Simulation summary

| Compound | Case | Theory | Remark | Result |
|---|---|---|---|---|
| amorphous HfO2 film surface with an areal OH density of 6.7/nm² | reaction Hf(NMe2)4 → HfC8H24N4(H)* (in which the surface's O-H bond parts, with what it took from the surface in brackets; Hf(NMe2)4 = tetrakis(dimethylamido)hafnium) at a full inhibitor layer of imidazole (bound by imidazole + OH* → C3H3N2* + H2O; 3.3 per nm²), less one molecule per cell,, lateral cell area: 1.19 nm² | optB88-vdW//r2SCAN+rVV10 | not checked against measurements; from a constrained structure, not a true saddle; one patch of a glass that a learned potential made | transition-state energy relative to the separated reactants -1.78 eV |
| amorphous SiO2 film surface with an areal OH density of 4.1/nm² | reaction [C8H17O3P]H* + Hf(NMe2)4 → [C8H17O3P]Hf(NMe2)3* + HNMe2 (Hf(NMe2)4 = tetrakis(dimethylamido)hafnium) at a full inhibitor layer of octylphosphonic acid (bound by OctPO3H2 + OH* → PC8H18O3* + H2O; 4.1 per nm²), less one molecule per cell,, 1.45 nm² slab cell, gas phase at 10 Pa | transition-state theory on optB88-vdW//r2SCAN+rVV10 | not checked against measurements; a higher saddle may lie on the way; an unconfirmed saddle; one patch of a glass that a learned potential made; the reference layer relaxed to a lower form; the separated products may be too high; the slab has a lower form; with estimated vibrations | log₁₀ of the net reaction rate per surface site (s⁻¹) at 150 °C, side reactions ignored 4.1; log₁₀ of the net reaction rate per surface site (s⁻¹) at 250 °C, side reactions ignored 3.4; log₁₀ of the net reaction rate per surface site (s⁻¹) at 350 °C, side reactions ignored 2.4 |
| bare Co(0001) | reaction Ru(tmm)(CO)3 → Ru(tmm)(CO)2* + CO* (Ru(tmm)(CO)3 = tricarbonyl(trimethylenemethane)ruthenium) at a full inhibitor layer of butylphosphonic acid (bound by BuPO3H2 → PC4H10O3* + ½ H2; 5.4 per nm²), 1.47 nm² cell | r2SCAN+rVV10 | not checked against measurements; a surface atom is drawn up, over an unknown barrier; from a constrained structure, not a true saddle | transition-state energy relative to the separated reactants 3.82 eV; activation barrier from the adsorbed state 4.16 eV; TS energy on the inhibited surface relative to that on the uninhibited surface, each at its best site 6.50 eV |
| clean TiN(100) | reaction [C6H5N]H* + TiBr4 → [C6H5N]TiBr3* + HBr at a full inhibitor layer of aniline (bound by aniline → C6H6N* + ½ H2; 4.5 per nm²), less one molecule per cell,, 1.78 nm² slab cell, gas phase at 10 Pa | transition-state theory on optB88-vdW//r2SCAN+rVV10 | not checked against measurements; from a constrained structure, not a true saddle; the top may be a constrained point on the way into the layer; with estimated vibrations | log₁₀ of the net reaction rate per surface site (s⁻¹) at 250 °C, side reactions ignored -1.6; log₁₀ of the net reaction rate per surface site (s⁻¹) at 400 °C, side reactions ignored -1.4; log₁₀ of the net reaction rate per surface site (s⁻¹) at 550 °C, side reactions ignored -1.3 |
| 4H-SiC(0001) surface with one OH group bonded to each topmost Si | methoxo(methyl)bis(methylcyclopentadienyl)hafnium adsorbed, lateral cell area: 0.98 nm² | r2SCAN+rVV10 | on the hexagonally stacked one of this polytype's two terraces | change in the cell's dipole moment on adsorption (positive if its positive end points outward) -0.24 e Å; ΔZPE for adsorption 0.03 eV; ΔS_ads (harmonic, 250 °C, 1 bar) -207 J/(mol K) |
| amorphous InGaZnO4 film surface with an areal OH density of 6.9/nm² | reaction Ru(dmbd)(CO)3 → RuC9H10O3* (in which its C bonds to the surface's O; Ru(dmbd)(CO)3 = tricarbonyl(2,3-dimethylbutadiene)ruthenium), 1.16 nm² slab cell, gas phase at 10 Pa | transition-state theory on HSE06-D3(BJ)//r2SCAN+rVV10 | r2SCAN+rVV10 missed its lab check on sticking probabilities; one patch of a glass that a learned potential made; the slab has a lower form; with estimated vibrations | Arrhenius activation energy for reaction from the adsorbed state (250 °C) 0.97 eV; decadic logarithm of the rate coefficient in s⁻¹ for reaction out of the adsorbed state at 250 °C 2.4; log10 of the back-reaction rate constant in s⁻¹ at 250 °C 5.6; log10(r_fwd / s⁻¹) per site at 250 °C, reverse reaction neglected -3.3 |
| bare NiSi(010), in the setting Pnma, whose b is the shortest axis versus methylated amorphous SiO2 (a model of SiOCH), with 2.8 Si-CH3 and 1.4 OH per nm² | initial uptake of tricarbonyl(2,3-dimethylbutadiene)ruthenium with no inhibitor, precursor pressure of 10 Pa | transition-state theory on rev-vdW-DF2//r2SCAN+rVV10 (no better than guessing on published processes) | this method missed its lab check on sticking probabilities; first steps on ideal surfaces, not a film's selectivity; one patch of a glass that a learned potential made; the slab has a lower form; the slab may have a lower form; this approach missed its lab check on selectivity; uptake on SiOCH may be too low | lg of the uptake rate on NiSi(010) relative to that on SiOCH, at 150 °C 14.3 |
| clean (110) surface of molybdenum | MoCl5 adsorbed on a full inhibitor layer of benzoic acid (bound by PhCOOH → C7H5O2* + ½ H2; 2.0 per nm²), lateral cell area: 1.54 nm² | transition-state theory on rev-vdW-DF2//r2SCAN+rVV10 | not checked against measurements; with estimated vibrations | Arrhenius parameter E_a of molecular desorption at 400 °C 1.81 eV; log10 k_des (k_des in s⁻¹) for desorption of the intact molecule at 250 °C 0.5; log10 k_des (k_des in s⁻¹) for desorption of the intact molecule at 400 °C 4.5; log10 k_des (k_des in s⁻¹) for desorption of the intact molecule at 550 °C 6.9 |
| clean (110) surface of tungsten | reaction Hf(OtBu)4 → Hf(OtBu)3* + OtBu* (Hf(OtBu)4 = tetrakis(tert-butoxo)hafnium) at a full inhibitor layer of butanethiol (bound by BuSH → C4H9S* + ½ H2; 6.1 per nm²), less one molecule per cell,, 1.48 nm² slab cell, gas phase at 10 Pa | transition-state theory on optB88-vdW//r2SCAN+rVV10 | not checked against measurements; a surface atom is drawn up, over an unknown barrier; from a constrained structure, not a true saddle; the final products' energy is unknown; the reference layer relaxed to a lower form; with estimated vibrations | log₁₀ of the net reaction rate per surface site (s⁻¹) at 150 °C, side reactions ignored -70.1; log₁₀ of the net reaction rate per surface site (s⁻¹) at 250 °C, side reactions ignored -58.1; log₁₀ of the net reaction rate per surface site (s⁻¹) at 350 °C, side reactions ignored -49.9 |
| clean (0001) surface of ruthenium | reaction CoCp2 → C10H9Co* + H* (by C-H scission; CoCp2 = bis(cyclopentadienyl)cobalt) at a full inhibitor layer of aniline (bound by aniline → C6H6N* + ½ H2; 1.9 per nm²), lateral cell area: 1.57 nm² | rev-vdW-DF2//r2SCAN+rVV10 | not checked against measurements | transition-state energy relative to the separated reactants -0.72 eV; activation barrier from the adsorbed state 0.24 eV; TS energy on the inhibited surface relative to that on the uninhibited surface, each at its best site 0.72 eV; reaction energy from the separated reactants to the adsorbed products -1.53 eV |
| β-Si3N4(0001) with 6.0 OH/nm² and 6.0 NH/nm² | reaction O-H* + Ru(C6H6)(chd) → O-Ru(chd)(C6H6·H)* (Ru(C6H6)(chd) = (benzene)(1,3-cyclohexadiene)ruthenium), 1.50 nm² slab cell, gas phase at 10 Pa | transition-state theory on r2SCAN+rVV10 | this method missed its lab check on sticking probabilities; a lower path may exist; the slab has a lower form; with estimated vibrations | log10 of the pre-exponential factor for the reaction from the adsorbed state in s⁻¹ at 250 °C 12.5; decadic logarithm of the rate coefficient in s⁻¹ for reaction out of the adsorbed state at 250 °C -2.7 |
| clean (111) surface of platinum | reaction C4H10O3P* → C4H9O3P + H* at a full inhibitor layer of butylphosphonic acid (bound by BuPO3H2 → PC4H10O3* + ½ H2; 4.8 per nm²), lateral cell area: 1.67 nm² | rev-vdW-DF2//r2SCAN+rVV10 | r2SCAN+rVV10 missed its lab check on layers' densities and losses; other bonds change too; the reference surface relaxed to a lower form | reaction energy ΔE, products fully separated 2.91 eV; desorption energy of the gaseous by-product 2.35 eV |
| clean (111) surface of copper | reaction [C6H6N]* + Hf(MeCp)2Me2 → Me* + [C6H6N]Hf(MeCp)2Me (Hf(MeCp)2Me2 = dimethylbis(methylcyclopentadienyl)hafnium) at a full inhibitor layer of aniline (bound by aniline → C6H6N* + ½ H2; 5.4 per nm²), less one molecule per cell,, 1.48 nm² slab cell, gas phase at 10 Pa | transition-state theory on optB88-vdW//r2SCAN+rVV10 | not checked against measurements; a higher saddle may lie on the way; a lower path may exist; a surface atom is drawn up, over an unknown barrier; an inhibitor lifts off the surface, over an unknown barrier; an unconfirmed saddle; with estimated vibrations | log₁₀ of the net reaction rate per surface site (s⁻¹) at 150 °C, side reactions ignored -18.6; log₁₀ of the net reaction rate per surface site (s⁻¹) at 250 °C, side reactions ignored -14.7; log₁₀ of the net reaction rate per surface site (s⁻¹) at 350 °C, side reactions ignored -12.6 |
| disordered RuO2 layer on Ru(0001), with 3.8 OH per nm² (a model of ruthenium's native oxide) | reaction Ru(acac)3 → C15H20O6Ru* + H* (by C-H scission; Ru(acac)3 = tris(acetylacetonato)ruthenium), 1.57 nm² cell | rev-vdW-DF2//r2SCAN+rVV10 | r2SCAN+rVV10 missed its lab check on barriers; its electronic state is in doubt; one patch of a glass that a learned potential made | activation barrier from the adsorbed state 1.18 eV; transition-state energy relative to the separated reactants -0.23 eV |
| wurtzite CoO(0001) with 5.7 bridging OH per nm² (a model of cobalt's native oxide) | reaction Mo(PhEt)2 → Mo(PhEt)* + PhEt (Mo(PhEt)2 = bis(ethylbenzene)molybdenum), 1.40 nm² cell, gas at 10 Pa | transition-state theory on r2SCAN+rVV10 | this method missed its lab check on sticking probabilities; a lower path may exist | Arrhenius activation energy for reaction from the adsorbed state (250 °C) 0.95 eV; log10 of the pre-exponential factor for the reaction from the adsorbed state in s⁻¹ at 250 °C 13.2; decadic logarithm of the rate coefficient in s⁻¹ for reaction out of the adsorbed state at 250 °C 4.1; log10 of the back-reaction rate constant in s⁻¹ at 250 °C 1.7; log10 of the reactive uptake coefficient at 250 °C -4.5 |
| pristine amorphous Al2O3 | reaction Ru(EtCp)2 → Ru(EtCp)* + EtCp* (Ru(EtCp)2 = bis(ethylcyclopentadienyl)ruthenium) at a full inhibitor layer of aniline (bound by aniline → C6H6N* + H*; 2.7 per nm²), less one molecule per cell,, lateral cell area: 1.11 nm² | rev-vdW-DF2//r2SCAN+rVV10 | not checked against measurements; an unconfirmed saddle; one patch of a glass that a learned potential made | transition-state energy relative to the separated reactants 2.97 eV; TS energy on the inhibited surface relative to that on the uninhibited surface, each at its best site 2.26 eV |